Calculated properties

Calculations on neutral Cd on the Cl site in thallium cadmium chromium chloride (TlCdCrCl6) (space group #149) (27-atom cell, chemical potentials of the pure elements) with r2SCAN yield a defect formation enthalpy ΔH_f of 2.90 eV.
Calculations on a neutral Si vacancy defect in HfGeSi2O8 (space group #71) (48-atom cell, chemical potentials of the pure elements) with SevenNet-0 (machine-learned potential) yield a defect formation enthalpy ΔH_f of 12.75 eV.
Calculations on a neutral Ga vacancy defect in lanthanum palladium gallium nitride (LaPdGaN) (space group #129) (32-atom cell, chemical potentials of the pure elements) with SCAN+rVV10 (remark: doubtful: it includes the strain energy of another functional's geometry) yield a defect formation enthalpy ΔH_f of 2.26 eV.
With WC, we obtain for a neutral Cd vacancy defect (site 5 of 6) in Cd8S7Se (space group #25) (32-atom cell, chemical potentials of the pure elements) (remark: doubtful: it includes the strain energy of another functional's geometry) a defect formation enthalpy ΔH_f of 3.68 eV.
Calculations on a neutral Y vacancy defect (site 1 of 2) in strontium yttrium selenide (SrY4Se5) (space group #166) (30-atom cell, chemical potentials of the pure elements) with PET-MAD-S 1.6 (machine-learned potential) yield a defect formation enthalpy ΔH_f of 0.79 eV.
Calculations on a neutral Al vacancy (site 1 of 3) in YGaAl6N8 (space group P-42m) (32-atom cell, from the pure elements) with mBEEF (remark: doubtful: it includes the strain energy of another functional's geometry) yield a defect formation enthalpy ΔH_f of 7.55 eV.
With LDA, we obtain for a neutral H interstitial in Zn8SeTe7 (space group P3m1) (48-atom cell, from the pure elements) (remark: doubtful: it includes the strain energy of another functional's geometry) a defect formation enthalpy ΔH_f of 1.58 eV.
With PET-OMat-S (machine-learned potential), we obtain for a neutral Ge vacancy defect (site 1 of 2) in Y8Ge5Sn (space group #82) (28-atom cell, chemical potentials of the pure elements) a defect formation enthalpy ΔH_f of 2.91 eV.
Calculations on a neutral Sb vacancy defect in a sheet of SbAsO3 (30-atom cell, chemical potentials of the pure elements) with r2SCAN yield a defect formation enthalpy ΔH_f of 4.36 eV.
With PBEsol, we obtain for neutral Ga on the Rh site in intermetallic TaRhCuGa (space group #216) (32-atom cell, chemical potentials of the pure elements) (remark: doubtful) a defect formation enthalpy ΔH_f of 2.65 eV.
With PET-OMat-S+D3(BJ) (machine-learned potential), we obtain for neutral Zr on the Mg site in lithium magnesium zirconium selenide (Li2MgZrSe4) (space group #10) (32-atom cell, chemical potentials of the pure elements) a defect formation enthalpy ΔH_f of -0.64 eV.
Calculations on a neutral B vacancy defect in K2B2Se7 (space group #2) (44-atom cell, chemical potentials of the pure elements) with HSE06 yield a defect formation enthalpy ΔH_f of 2.27 eV.
With LDA, we obtain for a neutral Zr vacancy in a sheet of ZrSHBr (48-atom cell, from the pure elements) (remark: doubtful: it includes the strain energy of another functional's geometry) a defect formation enthalpy ΔH_f of 5.98 eV.
Calculations on a neutral H interstitial in Ga3Al5P2As6 (space group R3m) (48-atom cell, from the pure elements) with MS-PBEl (remark: doubtful: it includes the strain energy of another functional's geometry) yield a defect formation enthalpy ΔH_f of 1.79 eV.
With HSE06, we obtain for neutral Y on the In site (next to 6 Rh) in intermetallic Y2Rh3PdIn2 (space group #156) (32-atom cell, chemical potentials of the pure elements) (remark: doubtful: it includes the strain energy of another functional's geometry) a defect formation enthalpy ΔH_f of -0.41 eV.
With PBEsol, we obtain for a neutral Zr vacancy defect in hafnium zirconium carbide (Hf3ZrC4) (space group #123) (32-atom cell, chemical potentials of the pure elements) a defect formation enthalpy ΔH_f of 9.39 eV.
With LDA, we obtain for a neutral Mn vacancy defect in calcium manganese tin selenide (Ca2MnSnSe4) (space group #10) (32-atom cell, chemical potentials of the pure elements) (remark: doubtful: it includes the strain energy of another functional's geometry) a defect formation enthalpy ΔH_f of 0.29 eV.
With LDA, we obtain for a neutral Cd vacancy defect in magnesium cadmium tin oxide (Mg2CdSn3O6) (space group #8) (48-atom cell, chemical potentials of the pure elements) (remark: doubtful: it includes the strain energy of another functional's geometry) a defect formation enthalpy ΔH_f of 4.26 eV.
With LDA, we obtain for a neutral N vacancy (site 1 of 6) in HfNb3V2N6 (space group P3m1) (48-atom cell, from the pure elements) (remark: doubtful: it includes the strain energy of another functional's geometry) a defect formation enthalpy ΔH_f of 2.90 eV.
With PBEsol, we obtain for a neutral As vacancy in TlAsSe3 (space group P21) (40-atom cell, from the pure elements) a defect formation enthalpy ΔH_f of 0.82 eV.
With PBEsol, we obtain for a neutral Zr vacancy defect in aluminum hafnium zirconium carbide (Al4Hf2ZrC6) (space group #166) (52-atom cell, chemical potentials of the pure elements) a defect formation enthalpy ΔH_f of 9.84 eV.
Calculations on a neutral Zn vacancy defect (site 1 of 7) in CdZn7SeTe7 (space group #1) (32-atom cell, chemical potentials of the pure elements) with LDA (remark: doubtful: it includes the strain energy of another functional's geometry) yield a defect formation enthalpy ΔH_f of 1.99 eV.
Calculations on a neutral Nb-on-Bi antisite in BiNbO4 (space group I41/a) (24-atom cell, from the pure elements) with r2SCAN yield a defect formation enthalpy ΔH_f of -1.29 eV.
Calculations on a neutral Ga vacancy defect (site 2 of 4) in Ga4Se3S (space group #26) (32-atom cell, chemical potentials of the pure elements) with r²SCAN+rVV10 yield a defect formation enthalpy ΔH_f of 2.60 eV.
Calculations on neutral Ag on the Pt site in intermetallic LaPt2Ag3 (space group #191) (36-atom cell, chemical potentials of the pure elements) with vdW-DF-C09 (remark: doubtful: it includes the strain energy of another functional's geometry) yield a defect formation enthalpy ΔH_f of 0.43 eV.
Calculations on a neutral Cu vacancy defect (site 2 of 4) in intermetallic Au3Cu4InSn8 (space group #156) (48-atom cell, chemical potentials of the pure elements) with r²SCAN+D3(BJ)-ATM yield a defect formation enthalpy ΔH_f of 0.36 eV.
With HSE06, we obtain for a neutral Y self-interstitial in barium yttrium boride (BaYB12) (space group #123) (28-atom cell, chemical potentials of the pure elements) (remark: doubtful: it includes the strain energy of another functional's geometry) a defect formation enthalpy ΔH_f of 5.46 eV.
With MACE-MPA-0 (machine-learned potential), we obtain for a neutral vanadium vacancy defect (site 2 of 4) in intermetallic V6WMo (space group #38) (32-atom cell, chemical potentials of the pure elements) a defect formation enthalpy ΔH_f of 3.08 eV.
Calculations on a neutral Se vacancy defect in MoSeTe (space group #186) (24-atom cell, chemical potentials of the pure elements) with rev-vdW-DF2 yield a defect formation enthalpy ΔH_f of 3.30 eV.
Calculations on a neutral Al self-interstitial in intermetallic ScZr9Al2 (space group #123) (24-atom cell, chemical potentials of the pure elements) with PET-OMat-S (machine-learned potential) yield a defect formation enthalpy ΔH_f of 2.04 eV.
With r2SCAN, we obtain for neutral Sb on the Te site (site 1 of 5) in a sheet of Bi2Sb2STe5 (20-atom cell, chemical potentials of the pure elements) a defect formation enthalpy ΔH_f of 1.11 eV.
Calculations on a neutral O vacancy (site 3 of 4) in Na4TiO4 (space group P-1) (36-atom cell, from the pure elements) with SevenNet-0 (machine-learned potential) yield a defect formation enthalpy ΔH_f of 5.69 eV.